Computed values

HSE06 gives an O atom (bonded to 2 Si at 1.61 to 1.64 Å with an angle of 124°; 2.4 Å into the amorphous SiO2 from the SiO2/HfO2 interface nearest the channel's lower face) in a stack of HfO$_2$/SiO$_2$ on Si$_{0.75}$Ge$_{0.25}$(001) pseudomorphically strained to Si (remark: one small model of the interface; the alloy is an ordered stand-in) a q_O (IAO, ground state) of -0.92 e.
HSE06 predicts that an O atom (bonded to 4 Al at 1.80 to 2.07 Å; 4.6 Å into the amorphous Al2O3 from the interface) in a stack of amorphous Al2O3 on amorphous InGa3Zn2O8 (remark: one small model of the interface) has a q_O (IAO, ground state) of -0.87 e.